Calculated properties

Q: What does r2SCAN + a wind-force scattering model give for the jump of one solute Al atom into a neighboring Rh vacancy in Rh (Fm-3m) (2.69 Å jump with fractional vector 0, 0.5, 0.5) (remark: this method missed its lab check; its sign is often wrong in transition metals)?
A: The wind effective valence times resistivity, K, with the current parallel to the atomic jump (negative sign for a wind force along the electron flow) is 50 μΩ·cm.

Task: estimate the RPBE result for Be on Co's site in B20 CoSi (P213) (remark: not checked against measurements).
Answer: P_min, lowest principal value of the elastic dipole tensor Pij (P > 0 for expansion) 0.2 eV, intermediate eigenvalue of the elastic dipole tensor (positive for lattice expansion) 0.2 eV and largest principal value of the elastic dipole tensor (positive for lattice expansion) 2.0 eV

Q: What does transition-state theory on r2SCAN+rVV10 give for the reaction C3H7Cl2Si* + H2 → C3H8Cl2Si + H* at a full inhibitor layer of trichloro(propyl)silane (bound by Si(nPr)Cl3 + H* → SiC3H7Cl2* + HCl; 2.6 per nm²) on amorphous Si3N4 with 4.3 NH2 and 4.3 NH per nm² (1.16 nm² cell, gas at 10 Pa) (remark: this method missed its lab check on layers' densities and losses; a higher saddle may lie on the way; its edge-sharing tetrahedra may be unusually reactive; one patch of a glass that a learned potential made; the loss may only thin the layer; the slab has a lower form)?
A: The log10(r_net / s⁻¹) per site at 150 °C, competing reactions neglected is -21.7, the log10(r_net / s⁻¹) per site at 250 °C, competing reactions neglected is -17.1, the log10(r_net / s⁻¹) per site at 350 °C, competing reactions neglected is -14.0 and the log10(r_net / s⁻¹) per site at 450 °C, competing reactions neglected is -11.7.

Task: estimate the HSE06-D3(BJ)//r2SCAN+rVV10 result for the reaction AsH2* + H* → AsH* + H2(g) (elimination from an adsorbed fragment; the group's H leaves with the other site's H) at two bonded surface atoms (Si-AsH2 and Si-H) on otherwise H-covered Si(110) (1.25 nm² cell) (remark: its k-points omit Γ, so the gap may be too wide; the path's product lies well above the lowest).
Answer: computed electronic gap of the thin slab model with its surface states following the reaction and release of any volatile product 1.46 eV, vacuum-referenced highest occupied level of the reacted slab once any volatile product has desorbed -5.30 eV and energy of the slab's lowest unoccupied state relative to the vacuum level after reaction and removal of any gas-phase product -3.83 eV

Q: What does transition-state theory on optB88-vdW//r2SCAN+rVV10 give for the reaction O-H* + RuO4 → O-RuO3(OH)* on amorphous MoO3 surface bearing 4.1 OH groups per square nanometer, a model of the native oxide on Mo metal (1.46 nm² supercell, gas pressure 10 Pa) (remark: r2SCAN+rVV10 missed its lab check on sticking probabilities; an upper limit; from a constrained structure, not a true saddle; one patch of a glass that a learned potential made; the product can fall back, so it assumes a further step that takes 1 s; with estimated vibrations)?
A: The log10(r_net / s⁻¹) per site at 150 °C, competing reactions neglected is -16.7, the log10(r_net / s⁻¹) per site at 250 °C, competing reactions neglected is -15.8, the log10(r_net / s⁻¹) per site at 350 °C, competing reactions neglected is -15.1 and the log10(r_net / s⁻¹) per site at 450 °C, competing reactions neglected is -14.6.

Task: estimate the optB88-vdW//rev-vdW-DF2 result for the reaction AlCl3F* → AlCl3* + F* on Al-terminated γ-TiAl(110) (remark: the same calculation in rev-vdW-DF2 missed its lab check).
Answer: activation energy from the adsorbed reactant 0.30 eV

Task: estimate the ωB97X-D3(BJ) result for gaseous Sn(C2H5)Cl3.
Answer: electric dipole moment 3.71 D

Q: What does LAK on r2SCAN geometries give for a Zn atom (bonded to 5 O at 1.93 to 2.25 Å) in amorphous InGaZnO4 (defect-free, quenched sample 3) (remark: such values missed their lab check; a learned potential made the glass)?
A: The ⁶⁷Zn quadrupolar coupling constant C_Q is -31.8 MHz.

Task: estimate the r2SCAN result for AuNa2 (I4/mcm, #140) (DFT-r2SCAN optimised crystal structure).
Answer: Sharvin conductance per unit area through the (001) plane 0.669 ×10¹⁵ S/m², Sharvin conductance per unit area through the (100) plane 0.358 ×10¹⁵ S/m², Sharvin conductance per unit area through the (110) plane 0.317 ×10¹⁵ S/m², Sharvin conductance per unit area through the (101) plane 0.581 ×10¹⁵ S/m² and Sharvin conductance per unit area through the (111) plane 0.536 ×10¹⁵ S/m²

Task: estimate the detailed balance with unit sticking on optB88-vdW//rev-vdW-DF2 result for Ni(EtCp)2 adsorbed on Ni(111) (remark: the same calculation in rev-vdW-DF2 missed its lab check on binding energies).
Answer: log10 of the rate constant for desorption in s⁻¹ at 200 °C -2.2, log10 of the rate constant for desorption in s⁻¹ at 300 °C 1.5 and log10 of the rate constant for desorption in s⁻¹ at 400 °C 4.1

Task: estimate the CCSD(T)//ωB97X-D3(BJ) result for the gas-phase dissociative electron attachment e⁻ + Ti(NEtMe) → Ti⁻ + NEtMe (remark: not checked against measurements; a ground state's spin is unsure).
Answer: 0 K thermochemical threshold energy 2.93 eV

Task: estimate the r2SCAN result for LiCu2Si (Fm-3m) (remark: not checked against measurements).
Answer: area fraction of open FS sheets 92 % and closed hole pockets, proportion of FS area 8 %

Task: estimate the r2SCAN+rVV10 result for the band of the bend of OH bonded to two Al (the 3rd highest in wavenumber of 4 such; 2 modes per cell) at the reacting site before the step O-H* + SiMe3Cl → O-SiMe3* + HCl on hydroxylated α-Al2O3(0001), with 15.3 bridging OH per nm² (1.4 nm² cell) (remark: such values missed their lab check in r2SCAN+rVV10; less sure, as it couples to atoms that were held).
Answer: ν̃_harm of the band's lowest-wavenumber component 805 cm-1 and max. harmonic freq. in the band 815 cm-1

Q: What does r2SCAN+rVV10 give for the reaction O-MoOCl3* + NH3 → O-MoOCl2(NH2)* + HCl (co-reactant's ligand exchange; following O-H* + MoOCl4 → O-MoOCl3* + HCl; the grafted Mo is bonded to one O of the surface) on α-cristobalite SiO2(101) with 4.9 single silanols per nm² (1.63 nm² cell)?
A: The zero-point vibrational energy (ZPVE) correction to the adsorption energy of the reactant before it reacts is 0.13 eV and the zero-point energy correction to the reaction energy from the separated reactants to the separated products is -0.10 eV.

Q: What does scalar-relativistic ωB97M-V give for an isolated pair of neutral C and Zn atoms (lowest electronic state found, relative to the separate atoms) (remark: not checked against measurements)?
A: The V(r = 0.125 Å) is 8705.6 eV, the V(r = 0.15 Å) is 6294.8 eV, the V(r = 0.2 Å) is 3566.7 eV, the V(r = 0.25 Å) is 2202.2 eV, the V(r = 0.3 Å) is 1461.4 eV and the V(r = 0.35 Å) is 1023.2 eV.

Q: What does PBE0-D3(BJ) on r2SCAN+rVV10 geometries give for the reaction Si-C + H2 → Si-H + H-C of one molecule with one Si-C bond in H-free amorphous silicon oxycarbide with 9 at.% C (Si42C10O64 model) (3 typical bonds, averaged) (remark: barely checked against measurements; the glass is a bond-switching model; probably about 0.2 eV too low, to judge by coupled cluster on molecules)?
A: The transition state energy ETS (referenced to the free gas and pristine glass) is 3.04 eV and the reaction barrier measured from the molecule's most stable state beside the bond is 2.57 eV.